{"formula": "trigonal LuYLa2O6", "sg": "P3m1", "xc": "PBE", "mean electron mass [electron masses]": 1.09}